Computed values

[r2SCAN molecular dynamics] clean Ge(100) surface with the p(2×2) buckled-dimer reconstruction, one impact of a neutral 25 eV Ar atom, incident along the normal, on a line that passes 0.78 Å from Ge 3.0 Å below the top and 1.28 Å from Ge 4.4 Å below the top, slab at 0 K, depths below the host's highest atom, negative above it (remark: one trajectory, not a mean): potential energy change at 204.5 fs = 13.78 eV
[rev-vdW-DF2] amorphous Al2O3 with a surface OH density of 7.2 nm⁻², band of the Al-O stretch of OH bonded to Al (mixed with the motion of the slab's own bonds; one mode per cell) at the reacting site before the step O-H* + SiMe3(NMe2) → O-SiMe3* + HNMe2, in-plane cell area of 1.1 nm² (remark: such values missed their lab check in r2SCAN+rVV10; one small patch, and a learned potential made the glass): harmonic vibrational frequency = 795 cm⁻¹